## monoclinic HgSbOSe in C2
GGA-PBEsol results
hole mass (harmonic mean over directions): 0.668 m_e
shear modulus (Hill average): 11.31 GPa
Young's modulus (Hill average): 29.96 GPa
Poisson's ratio (Hill average): 0.324
longitudinal speed of sound in a polycrystal: 2.293 km/s

## orthorhombic Cu₂ZnI₂Cl₂ in Cmm2
MS-B86bl results
hole mass (harmonic mean over directions): 1.044 m_e
energy of mixing from Cu2ZnI4 and Cu2ZnCl4 in the P-42m structure: 10.23 meV/atom

## rhombohedral CaSc₂HfO₆ in R-3
TM results
remark: doubtful
hole mass (harmonic mean over directions): 1.154 m_e

## tetragonal BeZnCd₂S₄ in P-42m
PBEsol+D3(BJ) results
hole mass (harmonic mean over directions): 0.432 m_e
shear modulus (Hill average): 27.38 GPa
Young's modulus (Hill average): 73.51 GPa
highest zone-centre vibration of the computed cell: 507.0 cm⁻¹
Poisson's ratio (Hill average): 0.342
longitudinal speed of sound in a polycrystal: 5.047 km/s

## trigonal BaVSbO₆ in P312
r2SCAN+D3(BJ) results
hole mass (harmonic mean over directions): 1.943 m_e

## monoclinic Rb₂KTlBr₄ in P2/m
r2SCAN+SOC results
remark: doubtful
hole mass (harmonic mean over directions): 1.505 m_e

## CsKAs2O4 in C2
DFT-LDA results
hole mass (harmonic mean over directions): 2.226 m_e

## LaScGeO5 in C2/c
DFT-LDA results
hole mass (harmonic mean over directions): 1.082 m_e

## rhombohedral BaLaScHfO₆ in R3
DFT-LDA results
hole mass (harmonic mean over directions): 2.097 m_e

## LaInS2 in R-3m
WC results
hole mass (harmonic mean over directions): 0.358 m_e
shear modulus (Hill average): 22.98 GPa
Young's modulus (Hill average): 59.29 GPa
elastic constant C11: 78.01 GPa
elastic constant C12: 26.59 GPa

## ScGaCO in R-3m
LMBJ results
hole mass (harmonic mean over directions): 0.354 m_e

## orthorhombic ScCuSnS₃ in Ama2
r2SCAN meta-GGA results
hole mass (harmonic mean over directions): 0.498 m_e

## monoclinic Ca₂Al₄SeS₇ in Pm
GGA-PBEsol results
hole mass (harmonic mean over directions): 0.720 m_e
shear modulus (Hill average): 25.01 GPa
Young's modulus (Hill average): 62.90 GPa
highest zone-centre vibration of the computed cell: 507.6 cm⁻¹
energy of mixing from CaAl2Se4 and CaAl2S4 in the Cccm structure: 4.575 meV/atom
Poisson's ratio (Hill average): 0.257

## CdHgZn2S4 in I-42m
GGA-PBEsol results
hole mass (harmonic mean over directions): 0.252 m_e
shear modulus (Hill average): 23.84 GPa
Young's modulus (Hill average): 64.15 GPa
elastic constant C11: 86.31 GPa
elastic constant C12: 58.64 GPa

## rhombohedral SrCdS₂O₈ in R-3
PBEsol+D3(BJ) results
remark: doubtful
hole mass (harmonic mean over directions): 2.947 m_e

## rhombohedral strontium nitride fluoride (Sr₂NF) in R-3m
GGA-PBEsol results
remark: doubtful
hole mass (harmonic mean over directions): 2.702 m_e

## tetragonal RbNa₂TaSe₄ in I-42m
SCAN+rVV10 results
hole mass (harmonic mean over directions): 1.061 m_e

## trigonal In₅AlP₄As₂ in P3m1
DFT-LDA results
remark: doubtful: the gap is so narrow that the bands may be inverted
hole mass (harmonic mean over directions): 0.087 m_e

## tetragonal AgAuZnGeSe₄ in I-4
N12-SX results
hole mass (harmonic mean over directions): 0.192 m_e

## tetragonal LaBiO₂Te in I4mm
GGA-PBEsol results
hole mass (harmonic mean over directions): 0.540 m_e
shear modulus (Hill average): 33.60 GPa
Young's modulus (Hill average): 87.49 GPa
elastic constant C11: 152.1 GPa
elastic constant C12: 51.91 GPa

## monoclinic ScAlPAs in Cm
MVS results
hole mass (harmonic mean over directions): 1.315 m_e

## BeZn3S2TeSe in Amm2
GGA-PBEsol results
hole mass (harmonic mean over directions): 0.314 m_e
shear modulus (Hill average): 34.03 GPa
Young's modulus (Hill average): 87.74 GPa
highest zone-centre vibration of the computed cell: 504.4 cm⁻¹
energy of mixing from BeZn3S2Se2 and BeZn3S2Te2 in the Amm2 structure: -11.23 meV/atom
Poisson's ratio (Hill average): 0.289

## hexagonal Zn₂WMoN₄ in P-6m2
GGA-PBEsol results
remark: doubtful: the gap is so narrow that the bands may be inverted
hole mass (harmonic mean over directions): 0.734 m_e

## Sr3Ga2O6 in I4/mmm
GGA-PBEsol results
hole mass (harmonic mean over directions): 1.074 m_e
shear modulus (Hill average): 57.00 GPa
Young's modulus (Hill average): 148.1 GPa
elastic constant C11: 179.2 GPa
elastic constant C12: 136.6 GPa

## trigonal BaSr₂CaTa₂O₉ in P-3m1
r2SCAN meta-GGA results
remark: doubtful
hole mass (harmonic mean over directions): 1.416 m_e

## orthorhombic KAl₂F₇ in Cmmm
GGA-PBEsol results
remark: doubtful
hole mass (harmonic mean over directions): 3.916 m_e

## Sr2TeI2 in R-3m
optB88-vdW results
hole mass (harmonic mean over directions): 0.635 m_e
shear modulus (Hill average): 9.19 GPa
Young's modulus (Hill average): 23.40 GPa
elastic constant C11: 36.96 GPa
elastic constant C12: 10.42 GPa

## hexagonal Ca₆SeS₅ in P-62m
mBJ results
hole mass (harmonic mean over directions): 0.638 m_e

## monoclinic MgCu₂SiTe₃Se in Cm
DFT-LDA results
hole mass (harmonic mean over directions): 0.229 m_e

## monoclinic HPbSeCl in C2/m
DFT-LDA results
hole mass (harmonic mean over directions): 0.681 m_e
highest zone-centre vibration of the computed cell: 2311 cm⁻¹

## rhombohedral Y₆MoO₁₂ in R-3
GGA-PBEsol results
remark: doubtful
hole mass (harmonic mean over directions): 2.097 m_e

## monoclinic SrPb₅S₆ in C2/m
optPBE-vdW results
remark: doubtful
hole mass (harmonic mean over directions): 0.405 m_e